{"formula": "amorphous InGaZnO₄ (a-InGaZnO₄)", "case": "O atom (bonded to 1 In, 1 Ga and 1 Zn at 1.85 to 2.13 Å), defect-free, quenched sample 1", "xc": "LAK on r2SCAN geometries", "remark": "such values missed their lab check; a learned potential made the glass", "¹⁷O C_Q [MHz]": 5.18}